First-principles data

* AuCu3-type YTl3 [Pm-3m], r2SCAN structure: r2SCAN + spin-orbit coupling + Boltzmann transport with a constant mean free path (remark: not checked against measurements) orbital contribution to the transverse MR ratio (3-axis avg., B·λ = 100 T·nm) 2.3 %, orbital contribution to the transverse MR ratio (3-axis avg., B·λ = 1000 T·nm) 45 %, longitudinal orbital magnetoresistance Δρ/ρ at Bℓ = 100 T nm, averaged over three axes 1.4 %, longitudinal orbital magnetoresistance Δρ/ρ at Bℓ = 1000 T nm, averaged over three axes 27 %
* Ni2CuSb [Fm-3m], r2SCAN structure: HSE06 + Boltzmann transport with a constant mean free path (remark: not checked against measurements; the lattice has imaginary phonons at 295 K in one or more functionals) orbital contribution to the transverse MR ratio (3-axis avg., B·λ = 100 T·nm) 0.41 %, orbital contribution to the transverse MR ratio (3-axis avg., B·λ = 1000 T·nm) 13 %, longitudinal orbital magnetoresistance Δρ/ρ at Bℓ = 100 T nm, averaged over three axes 0.15 %, longitudinal orbital magnetoresistance Δρ/ρ at Bℓ = 1000 T nm, averaged over three axes 6.6 %
* Sc3GaC [Pm-3m, cubic], r2SCAN structure: LAK + Boltzmann transport with a constant mean free path (remark: not checked against measurements; its Fermi surface is small, so slight doping could change this greatly) orbital contribution to the transverse MR ratio (3-axis avg., B·λ = 100 T·nm) 5.1 %, orbital contribution to the transverse MR ratio (3-axis avg., B·λ = 1000 T·nm) 190 %, longitudinal orbital magnetoresistance Δρ/ρ at Bℓ = 100 T nm, averaged over three axes 1.2 %, longitudinal orbital magnetoresistance Δρ/ρ at Bℓ = 1000 T nm, averaged over three axes 12 %
* PtPb4 [P4/nbm, tetragonal], r2SCAN structure: HSE06 + Boltzmann transport with a constant mean free path (remark: not checked against measurements) orbital contribution to the transverse MR ratio (3-axis avg., B·λ = 100 T·nm) 5.6 %, orbital contribution to the transverse MR ratio (3-axis avg., B·λ = 1000 T·nm) 100 %, longitudinal orbital magnetoresistance Δρ/ρ at Bℓ = 100 T nm, averaged over three axes 3.1 %, longitudinal orbital magnetoresistance Δρ/ρ at Bℓ = 1000 T nm, averaged over three axes 36 %
* CaRh2Ge2 [I4/mmm, tetragonal], r2SCAN structure: r2SCAN + Boltzmann transport with a constant mean free path (remark: not checked against measurements) orbital contribution to the transverse MR ratio (3-axis avg., B·λ = 100 T·nm) 0.50 %, orbital contribution to the transverse MR ratio (3-axis avg., B·λ = 1000 T·nm) 14 %, longitudinal orbital magnetoresistance Δρ/ρ at Bℓ = 100 T nm, averaged over three axes 0.15 %, longitudinal orbital magnetoresistance Δρ/ρ at Bℓ = 1000 T nm, averaged over three axes 6.3 %
* LiPt3B [P-62m], r2SCAN structure: LAK + Boltzmann transport with a constant mean free path (remark: not checked against measurements) orbital contribution to the transverse MR ratio (3-axis avg., B·λ = 100 T·nm) 2.5 %, orbital contribution to the transverse MR ratio (3-axis avg., B·λ = 1000 T·nm) 62 %, longitudinal orbital magnetoresistance Δρ/ρ at Bℓ = 100 T nm, averaged over three axes 1.2 %, longitudinal orbital magnetoresistance Δρ/ρ at Bℓ = 1000 T nm, averaged over three axes 26 %
* Pt2NiGe [Fmmm, orthorhombic], r2SCAN structure, axes a < b < c: PBEsol + Boltzmann transport with a constant mean free path (remark: not checked against measurements) orbital contribution to the transverse MR ratio (3-axis avg., B·λ = 100 T·nm) 3.5 %, orbital contribution to the transverse MR ratio (3-axis avg., B·λ = 1000 T·nm) 94 %, longitudinal orbital magnetoresistance Δρ/ρ at Bℓ = 100 T nm, averaged over three axes 1.2 %, longitudinal orbital magnetoresistance Δρ/ρ at Bℓ = 1000 T nm, averaged over three axes 15 %
* MoAl12 [Im-3, cubic], r2SCAN structure: PBEsol + Boltzmann transport with a constant mean free path (remark: not checked against measurements) orbital contribution to the transverse MR ratio (3-axis avg., B·λ = 100 T·nm) 4.4 %, orbital contribution to the transverse MR ratio (3-axis avg., B·λ = 1000 T·nm) 110 %, longitudinal orbital magnetoresistance Δρ/ρ at Bℓ = 100 T nm, averaged over three axes 2.5 %, longitudinal orbital magnetoresistance Δρ/ρ at Bℓ = 1000 T nm, averaged over three axes 39 %
* SrAg2Ge2 [I4/mmm, tetragonal], r2SCAN structure: r2SCAN + Boltzmann transport with a constant mean free path (remark: not checked against measurements) orbital contribution to the transverse MR ratio (3-axis avg., B·λ = 100 T·nm) 0.70 %, orbital contribution to the transverse MR ratio (3-axis avg., B·λ = 1000 T·nm) 23 %, longitudinal orbital magnetoresistance Δρ/ρ at Bℓ = 100 T nm, averaged over three axes 0.28 %, longitudinal orbital magnetoresistance Δρ/ρ at Bℓ = 1000 T nm, averaged over three axes 11 %
* Zr5Pb3Sn [P63/mcm], r2SCAN structure: r2SCAN + Boltzmann transport with a constant mean free path (remark: not checked against measurements) orbital contribution to the transverse MR ratio (3-axis avg., B·λ = 100 T·nm) 4.7 %, orbital contribution to the transverse MR ratio (3-axis avg., B·λ = 1000 T·nm) 88 %, longitudinal orbital magnetoresistance Δρ/ρ at Bℓ = 100 T nm, averaged over three axes 2.0 %, longitudinal orbital magnetoresistance Δρ/ρ at Bℓ = 1000 T nm, averaged over three axes 25 %
* LuNiGe [Pnma, orthorhombic], r2SCAN structure, axes b < a < c: PBEsol + Boltzmann transport with a constant mean free path (remark: not checked against measurements) orbital contribution to the transverse MR ratio (3-axis avg., B·λ = 100 T·nm) 2.2 %, orbital contribution to the transverse MR ratio (3-axis avg., B·λ = 1000 T·nm) 45 %, longitudinal orbital magnetoresistance Δρ/ρ at Bℓ = 100 T nm, averaged over three axes 1.4 %, longitudinal orbital magnetoresistance Δρ/ρ at Bℓ = 1000 T nm, averaged over three axes 24 %
* ZrNi2Si2 [I4/mmm, tetragonal], r2SCAN structure: PBEsol + Boltzmann transport with a constant mean free path (remark: not checked against measurements) orbital contribution to the transverse MR ratio (3-axis avg., B·λ = 100 T·nm) 0.74 %, orbital contribution to the transverse MR ratio (3-axis avg., B·λ = 1000 T·nm) 25 %, longitudinal orbital magnetoresistance Δρ/ρ at Bℓ = 100 T nm, averaged over three axes 0.36 %, longitudinal orbital magnetoresistance Δρ/ρ at Bℓ = 1000 T nm, averaged over three axes 16 %